Calculated properties

Compound & System & Theory & Remark & E(initial) − E(neutral DB) − E(H$_{2}$, gas) − E(hole at InP VBM) [eV] \\
\hline
In dangling bond with two P and one O back bonds near the interface between HfO$_{2}$ and In-terminated InP(001) & 0.9 Å into the InP from interface 2, the lower cation-terminated (001) face of InP against HfO2, total charge +1, reaction: In-H + H in a bond of the channel → bare In + H2 & hybrid DFT (HSE06) & one path at one site in one model; the bonds that change differ from those named; the reactants have a lower arrangement; not checked against measurements & -0.66 \\